DFT results

When ZrHfO4 (Pc) (pressure: 1.5 GPa) is calculated with DFT (PBE), the longest Hf bond length in the first coordination shell is 2.262 Å and the volume change is -0.792 %.
When HfGe2Si3N8 (Pm) (+1.6% biaxial strain parallel to (100)) is calculated with DFT (PBEsol), the longest Hf bond length in the first coordination shell is 2.031 Å and the lattice strain Δd/d_0 of the (100) planes is -1.230 %.
We ran DFT (PBE) on HfTiZr2S8 (C222) and found that its longest Hf bond length in the first coordination shell is 2.556 Å.
We ran DFT (PBEsol) on HfSi3CGe3 (Pmm2) (-3% biaxial strain in the (100) plane) and found that its longest Hf bond length in the first coordination shell is 2.166 Å and its lattice strain Δd/d_0 of the (100) planes is 2.495 %.
When HfSiO4 (Fmmm) is calculated with DFT (PBEsol), the longest Hf bond length in the first coordination shell is 1.937 Å.
When HfTi2IrSi4 (Pm) (+1.2% biaxial strain in the (001) plane) is calculated with r2SCAN meta-GGA, the longest Hf bond length in the first coordination shell is 2.810 Å and the lattice strain Δd/d_0 of the (001) planes is -1.430 %.
When Ti3HfN4 (C2/m) (-1.2% biaxial strain parallel to (100)) is calculated with DFT (PBEsol), the longest Hf bond length in the first coordination shell is 2.235 Å and the lattice strain Δd/d_0 of the (100) planes is 0.894 %.
We ran DFT (PBEsol) on VTiHf2O8 (Pm) (+2.25% biaxial strain parallel to (010)) and found that its longest Hf bond length in the first coordination shell is 2.193 Å and its lattice strain Δd/d_0 of the (010) planes is -1.747 %.
We ran r2SCAN+D3(BJ) on PtHfS4 (P2/m) (+1.5% biaxial strain parallel to (100)) and found that its longest Hf bond length in the first coordination shell is 2.544 Å and its lattice strain Δd/d_0 of the (100) planes is -1.307 %.
We ran DFT (PBEsol) on HfGeSi2O8 (Pm) (+3% biaxial strain parallel to (010)) and found that its longest Hf bond length in the first coordination shell is 2.171 Å and its lattice strain Δd/d_0 of the (010) planes is -1.703 %.
When TiW2HfO8 (Cmmm) (under uniaxial strain of +0.5% in the [001] direction) is calculated with r2SCAN meta-GGA, the longest Hf bond length in the first coordination shell is 2.139 Å and the average lateral strain is -0.149 %.
When Ti2HfPb3O9 (Cmmm) (pressure: 4 GPa) is calculated with DFT-LDA, the longest Hf bond length in the first coordination shell is 2.038 Å and the volume change is -1.982 %.
When ferroelectric orthorhombic HfO2 is calculated with DFT (PBE), the longest Hf bond length in the first coordination shell is 2.266 Å.
We ran DFT (PBE) on HfTiSi4 (Amm2) (-3.6% biaxial strain in the (010) plane) and found that its longest Hf bond length in the first coordination shell is 2.978 Å and its lattice strain Δd/d_0 of the (010) planes is 2.810 %.
When SnHf3O8 (Pmm2) is calculated with DFT (PBE), the longest Hf bond length in the first coordination shell is 2.086 Å.
We ran DFT (PBE) on TiHf2ZrS8 (C222) (under uniaxial strain of +1% in the [001] direction) and found that its longest Hf bond length in the first coordination shell is 2.529 Å and its average lateral strain is -0.426 %.
When Hf4C3N (Cmmm) (under uniaxial strain of +3% in the [100] direction) is calculated with DFT (PBEsol), the longest Hf bond length in the first coordination shell is 2.332 Å and the average lateral strain is -0.568 %.
We ran DFT (PBEsol) on HfSnO4 (Cmmm) and found that its longest Hf bond length in the first coordination shell is 2.092 Å.
When Hf2ZrTiN4 (P2/m) (+1% biaxial strain in the (001) plane) is calculated with DFT (PBEsol), the longest Hf bond length in the first coordination shell is 2.256 Å and the lattice strain Δd/d_0 of the (001) planes is -0.837 %.
When HfSi3O8 (C2) (+0.8% uniaxial strain along [001]) is calculated with DFT (PBE), the longest Hf bond length in the first coordination shell is 1.943 Å and the average lateral strain is -0.053 %.
When ZrHf3N2 (Amm2) (under uniaxial strain of +1.2% in the [001] direction) is calculated with DFT (PBEsol), the longest Hf bond length in the first coordination shell is 2.239 Å and the average lateral strain is -0.255 %.
When Hf6CN5 (C2/m) (under uniaxial strain of -0.8% in the [100] direction) is calculated with r2SCAN meta-GGA, the longest Hf bond length in the first coordination shell is 2.290 Å and the average lateral strain is 0.149 %.
When SnHf2GeO8 (Cmmm) (+0.75% biaxial strain parallel to (010)) is calculated with r2SCAN meta-GGA, the longest Hf bond length in the first coordination shell is 2.085 Å.
When Ru2CoHf3B3 (Amm2) (+2% biaxial strain parallel to (100)) is calculated with DFT (PBEsol), the longest Hf bond length in the first coordination shell is 2.815 Å and the lattice strain Δd/d_0 of the (100) planes is -1.484 %.